Simulation summary

Ta7V6 (space group R-3m) was studied in PET-MAD-S 1.6 (machine-learned potential), where its lowest q = 0 optical phonon frequency ν_opt (minus sign if imaginary) equals 71.10 1/cm.
Within PET-OMat-S (machine-learned potential), FeCo4Ni (space group P3m1) is found to have a lowest q = 0 optical phonon frequency ν_opt (minus sign if imaginary) of 72.97 1/cm.
Within PET-MAD-S 1.6 (machine-learned potential), Hf4In2BN (space group P-3m1) is found to have a lowest q = 0 optical phonon frequency ν_opt (minus sign if imaginary) of 40.61 1/cm.
Within rVV10, HfZrTi2Se8 (space group C2/m) is found to have a lowest q = 0 optical phonon frequency ν_opt (minus sign if imaginary) of -87.76 1/cm.
LaYZn2In2 (space group P-3m1) was studied in PET-MAD-S 1.6 (machine-learned potential), where its lowest q = 0 optical phonon frequency ν_opt (minus sign if imaginary) equals 11.83 1/cm.
Within PBEsol, Ba3Au2Ge4 (space group C2/m) is found to have a lowest q = 0 optical phonon frequency ν_opt (minus sign if imaginary) of 46.83 1/cm.
Rh4Co (space group R-3m) was studied in MACE-MPA-0 (machine-learned potential), where its lowest q = 0 optical phonon frequency ν_opt (minus sign if imaginary) equals 81.91 1/cm.
Within PET-OMat-S (machine-learned potential), Mg4Ir2GeSi (space group P-6m2) is found to have a lowest q = 0 optical phonon frequency ν_opt (minus sign if imaginary) of 78.96 1/cm.
Pt4In (space group I4/m) was studied in PBEsol, where its lowest q = 0 optical phonon frequency ν_opt (minus sign if imaginary) equals 87.52 1/cm.
Pd2ZnIn2 (space group P4/mbm) was studied in PET-OMAD-S (machine-learned potential) (remark: doubtful: it relaxed to a cell whose proportions differ from the given one's by over 8%), where its lowest q = 0 optical phonon frequency ν_opt (minus sign if imaginary) equals 34.25 1/cm.
Within PBEsol, Ni7Ge2Si (space group I4/mmm) is found to have a lowest q = 0 optical phonon frequency ν_opt (minus sign if imaginary) of 116.0 1/cm.
Within PBEsol, KPbF2Br (space group Cmcm) is found to have a lowest q = 0 optical phonon frequency ν_opt (minus sign if imaginary) of 46.52 1/cm.
Hf4MnFe3 (space group P4/mmm) was studied in r²SCAN, where its lowest q = 0 optical phonon frequency ν_opt (minus sign if imaginary) equals 58.66 1/cm.
Within PBEsol, Au2Sn3 (space group R-3c) is found to have a lowest q = 0 optical phonon frequency ν_opt (minus sign if imaginary) of 35.02 1/cm.
Pb2RuBiO6 (space group P2_1/c) was studied in SevenNet-l3i5 (machine-learned potential) (remark: not the ground state), where its lowest q = 0 optical phonon frequency ν_opt (minus sign if imaginary) equals 40.83 1/cm.
Within MACE-MPA-0 (machine-learned potential), Cd3HgS3Se (space group Cm) is found to have a lowest q = 0 optical phonon frequency ν_opt (minus sign if imaginary) of 27.20 1/cm.
TaAu5 (space group C2/m) was studied in PET-MAD-S 1.6 (machine-learned potential), where its lowest q = 0 optical phonon frequency ν_opt (minus sign if imaginary) equals 21.57 1/cm.
In5GaAs2Sb4 (space group C2) was studied in PET-MAD-S 1.6+D3(BJ) (machine-learned potential), where its lowest q = 0 optical phonon frequency ν_opt (minus sign if imaginary) equals 44.03 1/cm.
Within PBEsol, TlAsSe3 (space group P21) is found to have a lowest q = 0 optical phonon frequency ν_opt (minus sign if imaginary) of 26.31 1/cm.
Within PET-OMAD-S (machine-learned potential), WMoRu6 (space group P-3m1) is found to have a lowest q = 0 optical phonon frequency ν_opt (minus sign if imaginary) of 83.90 1/cm.
In2GaAlTe4 (space group I-42m) was studied in PBEsol, where its lowest q = 0 optical phonon frequency ν_opt (minus sign if imaginary) equals -31.49 1/cm.
Within PET-MAD-S 1.6 (machine-learned potential), CaZnGa3 (space group I4mm) is found to have a lowest q = 0 optical phonon frequency ν_opt (minus sign if imaginary) of 66.82 1/cm.
Within PBEsol, TiMnIrGe (space group F-43m) is found to have a lowest q = 0 optical phonon frequency ν_opt (minus sign if imaginary) of 201.6 1/cm.
Within MACE-MPA-0 (machine-learned potential), Co5Pt6Ni (space group Immm) is found to have a lowest q = 0 optical phonon frequency ν_opt (minus sign if imaginary) of 83.82 1/cm.